GaS, sheet, +4.5% biaxial strain in its plane | PBE | strain energy per atom 31.12 meV atom⁻¹ | mean normal membrane stress (tension positive) 3.676 N/m
Fe2CoNi in P4/mmm, -2.25% biaxial strain in the (001) plane, other dimensions held | PET-OMat-S (machine-learned potential) | strain energy per atom 10.08 meV atom⁻¹ | ⟨σ_∥⟩ (tension positive) -4.162 GPa
HfVO4 in P21/c, +0.8% uniaxial strain along [010] | MACE-MPA-0 (machine-learned potential) | strain energy per atom 0.326 meV atom⁻¹ | uniaxial normal stress (compression negative) 1.139 GPa
Mo3WS4Se4 in Cm, ε_[001] = +4.5%, uniaxial | MACE-MPA-0+D3(BJ) (machine-learned potential) | strain energy per atom 15.62 meV atom⁻¹ | uniaxial normal stress (compression negative) 5.758 GPa
BiTe in P-3m1, -1.2% equibiaxial strain in (0001) | GFN1-xTB (tight binding) | strain energy per atom 1.409 meV atom⁻¹ | ⟨σ_∥⟩ (tension positive) -0.597 GPa
high quartz (SiO2), -1% equibiaxial strain in (0001) | non-SCC DFTB (tight binding) | strain energy per atom 1.118 meV atom⁻¹ | ⟨σ_∥⟩ (tension positive) -1.375 GPa
wurtzite CdTe in P63mc, +1% uniaxial strain along [1-100] | bond-order (force field) | strain energy per atom 0.463 meV atom⁻¹ | uniaxial normal stress (compression negative) 0.431 GPa
Cd2Zn2S3Se in P3m1, +1% uniaxial strain along [0001] | PBE+D4 | strain energy per atom 0.591 meV atom⁻¹ | uniaxial normal stress (compression negative) 0.884 GPa
Al3P2As in P3m1, ε_[0001] = -0.5%, uniaxial | PBEsol | strain energy per atom 0.256 meV atom⁻¹ | uniaxial normal stress (compression negative) -0.731 GPa
SnGe6Si in Cm, -3% equibiaxial strain in (001) | PET-OMAD-S (machine-learned potential) | strain energy per atom 16.28 meV atom⁻¹ | ⟨σ_∥⟩ (tension positive) -3.775 GPa
Na2CaOF2 in P4/mmm, +1% uniaxial strain along [001] | revPBE+D3(BJ) | strain energy per atom 0.719 meV atom⁻¹ | uniaxial normal stress (compression negative) 1.328 GPa
thortveitite-type In2Ge2O7 in C2/m, +1% uniaxial strain along [001] | r²SCAN+rVV10 | strain energy per atom 0.580 meV atom⁻¹ | uniaxial normal stress (compression negative) 1.453 GPa
BaPbHf2O6 in P4/mmm, +6.75% shear strain between [110] and [001] | PBEsol | strain energy per atom 16.07 meV atom⁻¹ | shear stress τ 5.429 GPa
Hg4Cr2As3I3 in Pm, -1.5% biaxial strain in the (100) plane | PET-OMat-S (machine-learned potential) | strain energy per atom 1.314 meV atom⁻¹ | ⟨σ_∥⟩ (tension positive) -0.422 GPa
Mo2SeS3, ultrathin sheet, +1.6% in-plane biaxial strain | LDA | strain energy per atom 7.030 meV atom⁻¹ | mean normal membrane stress (tension positive) 2.590 N/m
Zn8S7Se in P3m1, ε_[0001] = +2%, uniaxial | Stillinger-Weber (force field) | strain energy per atom 1.804 meV atom⁻¹ | uniaxial normal stress (compression negative) 1.414 GPa